First-principles data

[r²SCAN ΔSCF on r²SCAN+rVV10 geometries] pristine Ru(0001), Si atom (in C3H7Cl2Si; bonded to C and 2 Cl, and to Ru of the surface) of reacted Si(nPr)Cl3 (split into C3H7Cl2Si (on Ru) and Cl (on Ru)), surface coverage 0.99 nm⁻² (remark: its lab check passed, but had no case like this; other products may be lower): Si 2p3/2 BE (vs. EF, one-point calibration to experiment) = 100.78 eV
[harmonic transition-state theory on rev-vdW-DF2] ligand dissociation step AlH(acac)(ad) → AlH(ad) + acac(ad) on the Al/Sc-terminated (111) face of Al₃Sc, acac: acetylacetonate (remark: this method missed its lab check on barriers; DFT didn't follow the whole path): lg(k_fwd/s⁻¹) at 200 °C = 4.9, lg(k_fwd/s⁻¹) at 300 °C = 6.0, lg(k_fwd/s⁻¹) at 400 °C = 6.8, log10 of the reverse reaction rate per site in s⁻¹ at unit coverages and 300 °C = 7.2
[r²SCAN] V_O near the Al₂O₃/Al₀.₂₅Ga₀.₇₅N(0001) interface, N-face (0001̄) Al₀.₂₅Ga₀.₇₅N/a-Al₂O₃ interface 2, site 1.7 Å into the Al₂O₃, bonded to 3 Al (remark: one site in one model; a metastable level in HSE06; a lower structure may be missing; the same calculation in HSE06 missed its lab check): thermodynamic charge-state transition energy (+2/+1) from the valence band top of Al₀.₂₅Ga₀.₇₅N = 2.35 eV
[r²SCAN+rVV10] OH-terminated amorphous SiO₂ (4.1 OH nm⁻²), reaction C6H4N3* + H2 → benzotriazole + H* at a full inhibitor layer of benzotriazole (bound by benzotriazole + OH* → C6H4N3* + H2O; 2.1 per nm²), cell footprint 1.45 nm² (remark: one patch of a glass that a learned potential made; the slab has a lower form): r(H–Si) for the bond formed, product structure = 1.46 angstrom
[ωB97M-V//ωB97X-D3(BJ)] gas-phase dissociation AlH(NEtMe2)⁺ → Al(NEtMe2)⁺ + H (remark: not checked against measurements): dissociation energy (T = 0 K) = 1.41 eV
[ωB97X-D3(BJ)] intermediate of the gas-phase silylation Mo(CH2CHCH2)Cp(CO)2 + Si2H6 → Mo(SiH3)Cp(CO)2 + SiH3CH2CHCH2, singlet, whose only reacting bonds are the old Mo-C and the new Mo-Si, off the path: S_rel (298 K, 1 bar, separated reactants as zero) = -176.1 J/(mol K), Mo–Si distance for the extra bond between the two reactants = 2.58 angstrom, Mayer bond order of the extra molybdenum–silicon bond connecting the two reactant fragments = 0.73, C–Si distance for the extra bond between the two reactants = 2.95 angstrom, Mayer bond order of the extra carbon–silicon bond connecting the two reactant fragments = 0.13, sum of Hirshfeld charges on the atoms of the first reactant = 0.23 e
[r²SCAN molecular dynamics] GaAs in F4̄3m, As recoil, 24.8 eV transferred to an atom coordinated to 4 Ga, single event, 144 atoms per cell, 0 K, initial momentum along [-0.08 -1 -0.75], 33° off the direction to a bonded atom, As lying 4.0 Å downrange at a lateral offset of 0.6 Å: potential energy increase ΔU with respect to the ideal lattice after 5.55 fs = 1.23 eV, potential energy increase ΔU with respect to the ideal lattice after 8.46 fs = 2.95 eV, potential energy increase ΔU with respect to the ideal lattice after 13.12 fs = 6.52 eV, potential energy increase ΔU with respect to the ideal lattice after 18.35 fs = 7.63 eV, potential energy increase ΔU with respect to the ideal lattice after 27.89 fs = 5.86 eV, potential energy increase ΔU with respect to the ideal lattice after 40.5 fs = 10.12 eV
[RPBE] Ru/TiN(111) (Ti-terminated, clean), single adatom, unreacted on the surface (remark: the same calculation in r2SCAN+rVV10 missed its lab check; the program warned about an electronic state; the slab's magnetism may be an artefact): adatom adsorption energy vs. free atom, sign chosen so that positive means bound = 5.99 eV
[HSE06-D3(BJ)//r²SCAN+rVV10] clean (010) facet of β-Ga₂O₃, reaction Ga* + WCl6(g) → [1 W in Ga's place, with 3 Cl adsorbed]* + GaCl3(g) at a top Ga atom (originally bonded to 3 O), simulation cell with a 1.37 nm² cross-section parallel to the surface (remark: not checked against measurements; the surface is metastable, as it has a lower form): ΔE of the conversion reaction = -6.60 eV
[r²SCAN+rVV10] bare Mo(110), full inhibitor layer of ethanol (bound by EtOH → C2H5O* + ½ H2), 1.54 nm² cell, 5.9 molecules per nm²: work function Φ = 2.32 eV
[LAK on r²SCAN geometries] Ga-doped 3C-SiC (F-43m, 7.6×10²⁰ cm⁻³, 1.56% of Si sites substituted), regularly spaced neutral dopants, constrained to the pristine r2SCAN cell, no SO coupling (remark: the same calculation in HSE06 missed its lab check): Drude effective mass for an equal density of holes in the rigid bands of the undoped host = 0.692 m0, ħω_p (unscreened, undoped host in the RBA, equal hole density) = 1.23 eV
[LAK on r²SCAN geometries] amorphous oxide with a metal composition of In:Ga:Zn = 1:1:2, O atom (neighbours Ga at 1.86 Å (which has 4 O), Zn at 1.93 Å (4 O), In at 2.08 Å (4 O); 2.6 Å from the defect) at interstitial H (charge -1; as H on metal; nearest metals Zn at 1.7 Å, In at 1.9 Å, Ga at 2.9 Å, Zn at 3.4 Å and Zn at 3.5 Å) (remark: such values missed their lab check; a learned potential made the glass; usually not the lowest form at this charge): oxygen-17 quadrupolar coupling C_Q = 3.55 MHz, quadrupolar asymmetry = 0.63
[LAK on r²SCAN geometries] amorphous oxide with a metal composition of In:Ga:Zn = 4:2:3, O atom (bonded to 3 In and 1 Zn; to 2 In and 1 Zn without the defect; 2.99 Å from the defect) at an O vacancy (charge +2; the missing O was bonded to 1 In, 1 Ga and 2 Zn; nearest metals Zn at 2.1 Å, In at 2.5 Å, Ga at 2.6 Å, Zn at 2.7 Å and Zn at 3.5 Å) (remark: such values missed their lab check; a learned potential made the glass; includes a lasting rearrangement of the glass): oxygen-17 quadrupolar coupling C_Q = 2.28 MHz
[PBEsol on rescaled r²SCAN geometries] Cu in Fm3̄m, B-H interstitial pair, 108 atoms in the defect-free supercell (remark: not checked against measurements; the lone B has another site of nearly the same energy): E_bind for the most energetically favourable geometry found (positive if bound) = 0.011 eV
[ωB97X-D3(BJ)] gaseous HSO2⁺, singlet, rearranged, cation of: hydridodioxosulfur: vibrational wavenumber in the harmonic approximation (mode 1 out of 6, lowest first) = 487 cm^-1, vibrational wavenumber in the harmonic approximation (mode 2 out of 6, lowest first) = 547 cm^-1, vibrational wavenumber in the harmonic approximation (mode 3 out of 6, lowest first) = 969 cm^-1, vibrational wavenumber in the harmonic approximation (mode 4 out of 6, lowest first) = 1026 cm^-1, vibrational wavenumber in the harmonic approximation (mode 5 out of 6, lowest first) = 1460 cm^-1, vibrational wavenumber in the harmonic approximation (mode 6 out of 6, lowest first) = 3620 cm^-1
[transition-state theory on rev-vdW-DF2//r²SCAN+rVV10] hydroxylated monoclinic HfO₂(1̄11) surface with terminal and bridging OH densities of 2.3 and 2.3 nm⁻², respectively, reaction O-H* + O-MoO2Cl* → (O)2MoO2* + HCl (later ligand exchange; following O-H* + MoO2Cl2 → O-MoO2Cl* + HCl; the grafted Mo is bonded to two O of the surface), cell cross-section 1.31 nm² parallel to the surface (remark: r2SCAN+rVV10 missed its lab check on barriers; a higher saddle may lie on the way; a lower path may exist; the saddle may be that of another motion): log₁₀ of the first-order rate constant for barrier crossing at 100 °C, in s⁻¹ = -25.4, log₁₀ of the first-order rate constant for barrier crossing at 200 °C, in s⁻¹ = -17.0, log₁₀ of the first-order rate constant for barrier crossing at 300 °C, in s⁻¹ = -11.6, log₁₀ of the first-order rate constant for barrier crossing at 400 °C, in s⁻¹ = -7.8
[PBEsol on HSE06 geometries] SiO₂ on Si₀.₇₅Ge₀.₂₅(110) biaxially strained to the Si lattice constant, Si dangling bond (backed by three O) (charge +1; 4.0 Å into the amorphous SiO2 from the interface; nearest its centre are Si at 0.0 Å, O at 1.6 Å and O at 1.6 Å) in a stack (remark: atoms' shifts narrowly missed their lab check; one small model of the interface; atoms move off their sites): initial-state Si 2p XPS shift produced by the defect at a single atomic site 3.0 Å from its center = 0.64 eV, defect-induced O 1s core-level binding energy shift (initial-state approximation, single atom at 3.1 Å from the defect centre, lower-valued of 2 groups there) = 0.47 eV, defect-induced chemical shift of the oxygen 1s binding energy (initial state, one atom, higher-valued of 2 environments at 3.1 Å from the defect centre) = 0.88 eV, defect-induced Si 2p BE shift without final-state effects (one atom 3.1 Å from the defect center, 3rd highest signed value of the 3 site types there) = 0.56 eV, defect-induced Si 2p BE shift without final-state effects (one atom 3.1 Å from the defect center, 2nd highest signed value of the 3 site types there) = 1.31 eV, defect-induced Si 2p XPS binding energy shift in the initial-state approximation for the one atom of the highest-valued of 3 types located 3.1 Å from the center of the defect = 1.47 eV
[HSE06 on r²SCAN geometries] amorphous InGaZnO4 of low density (4.75 g/cm³), hydroxyl's O at interstitial H (charge +1) (remark: such values missed their lab check; a learned potential made the glass; some sites aren't minima in HSE06; some sites include a lasting rearrangement of the glass): unsigned ¹⁷O QCC (C_Q), avg. of 32 sites = 5.93 MHz, unsigned ¹⁷O QCC (C_Q), min. over 32 sites = 3.72 MHz, ¹⁷O NMR quadrupolar coupling magnitude abs(C_Q), highest of 32 sites = 8.00 MHz, 1σ spread in the magnitude of C_Q(¹⁷O) across 32 sites = 1.10 MHz, 4-site mean of the magnitude of C_Q = eQV_zz/h for O-17 bound to 1 Ga and 1 Zn = 6.57 MHz, size of the quadrupole coupling C_Q of ¹⁷O (mean over the 4 sites where it's bonded to 2 In) = 6.79 MHz
[r²SCAN-D4//ωB97X-D3(BJ)] fragmentation of an isolated SnH₃(OH) molecule into SnH₃⁻ and OH upon electron attachment (remark: not checked against measurements): reaction threshold energy from thermochemistry at 0 K = 1.85 eV
[r²SCAN on HSE06 geometries] Si, Oᵢ–Pt(Si) center, Q = -1, S = 1/2, point group ~Cs (remark: sensitive to the k-mesh): combined contribution of all oxygen atoms to the net spin magnetisation = 0.00 electrons, combined contribution of all platinum atoms to the net spin magnetisation = 0.20 electrons, combined contribution of all silicon atoms to the net spin magnetisation = 0.80 electrons
[r²SCAN+rVV10] amorphous silicon oxycarbide with 9% C and no H (modelled as Si42C10O64), reaction Si-C + H2O → Si-OH + H-C of one molecule with one Si-C bond, at one 1.94 Å bond picked for a low transition state, with the attacked Si bonded to 3 O and 1 C, and the leaving C to 4 Si at angles of 106°, 110° and 114° to the bond (remark: barely checked against measurements; the glass is a bond-switching model; probably about 0.2 eV too low, to judge by coupled cluster on molecules): saddle-point energy (isolated molecule + pristine glass taken as zero) = 0.42 eV, barrier height from the molecule's lowest-energy configuration adjacent to the bond = 1.02 eV
[DD-PBE0] one F atom replacing one O atom in amorphous In-Ga-Zn oxide (In:Ga:Zn atomic ratio 3:1:1), parent site O, CN = 3: Zn (1.91 Å), In (2.02 Å), In (2.03 Å) (remark: a learned potential made the glass; not checked against measurements; one site in one model): energy change on filling the oxygen vacancy from ½F₂ (charge 0 before and +1 after, Fermi level at the conduction band edge, negative if favourable) = -3.50 eV
[ωB97M-V//ωB97X-D3(BJ)] the gas-phase ion-pair formation e⁻ + WO2 → WO⁺ + O⁻ + e⁻ (remark: not checked against measurements; spin-contaminated): reaction threshold energy from thermochemistry at 0 K = 13.16 eV
[r²SCAN with semicore states] amorphous oxide with a metal composition of In:Ga:Zn = 3:1:2, In atom (bonded to 4 O at 2.03 to 2.07 Å), defect-free quenched configuration #3 (remark: such values missed their lab check, which had only other elements; a learned potential made the glass): ¹¹⁵In NMR quadrupolar coupling parameter C_Q = -144 MHz
[GGA-PBEsol] rutile cell of 8 TiO₂ formula units with 1 Ti replaced with Mg and 1 O atom removed, lowest-energy configuration found, (101) film coherently strained to MoO₂, space group P1 (remark: not checked against measurements; for one orientation of the dopants): calculated band gap = 2.3 eV
[ωB97X-D3(BJ)] gaseous IrCp(CO)(NCMe), name: (acetonitrile)(carbonyl)(cyclopentadienyl)iridium: minimum Ir–C distance between central atom and ligand = 1.833 angstrom, longest Ir(center)–C(ligand) distance = 2.309 angstrom, Ir–N separation = 1.985 angstrom, C–Ir–Cp(centroid) angle = 138 degrees, C-Ir-N bond angle = 89 degrees, Cg–Ir–N angle (Cg = Cp ring centroid) = 133 degrees
[ωB97M-V//ωB97X-D3(BJ)] gaseous ScEtCl, name: chloro(ethyl)scandium (remark: not checked against measurements): AIE (cation rearranges) = 6.13 eV
[r²SCAN] wurtzite Al₀.₆₇Sc₀.₃₃N alloyed with La at 8.33% of the cation sites, uniform switching path through layered-hexagonal, (0001) film, ε_biax = -3%, one quasirandom Al₂₈Sc₁₆La₄N₄₈ cell (remark: not checked against measurements): energy barrier to polarisation reversal, ΔEb = 449.3 meV per formula unit, energy of the switched state relative to the initial state, with the dopant sites unchanged = 11.3 meV per formula unit, half of the polarisation reversal 2P_s along the c-axis = 121.6 μC/cm2
[GGA-PBEsol] diffusion of the Mo self-interstitial along the (112)[1-10] symmetric tilt grain boundary in C11b MoSi2 (remark: not checked against measurements; a path might leave an antisite behind): ΔEm ([111̄]) = 2.81 eV, lowest-direction migration energy relative to bulk = 1.18 eV, migration barrier in the easiest direction minus the bulk's, plus the segregation energy = -5.02 eV
[r²SCAN] ScCu₂Si₂ in I4/mmm (remark: not checked against measurements): Sharvin conductance per unit area through the (001) plane = 0.387 ×10¹⁵ S/m², Sharvin conductance per unit area through the (100) plane = 0.415 ×10¹⁵ S/m², Sharvin conductance per unit area through the (110) plane = 0.400 ×10¹⁵ S/m², Sharvin conductance per unit area through the (101) plane = 0.415 ×10¹⁵ S/m², Sharvin conductance per unit area through the (111) plane = 0.399 ×10¹⁵ S/m², ballistic conductance per area, mean over all planes = 0.407 ×10¹⁵ S/m²
[HSE06+D3(BJ)//r²SCAN+rVV10] 4-atom Ir cluster on the bare α-MoO₃(010) surface, unreacted on the surface (remark: the same calculation in r2SCAN+rVV10 missed its lab check; an atom lies within the surface; rests on an intact structure that is metastable against reacting with the surface; the program warned about an electronic state): energy of the heaped or upright form less the flat-lying form = 0.04 eV
[r²SCAN with HSE06 band edges] GaAl₇N₈ in Cm, Y(Ga) defect, ordered alloy, elemental reference states for all atomic chemical potentials (remark: not checked against measurements): E_form (EF at midgap) = -0.36 eV, defect charge state q (EF at midgap) = 0.00 e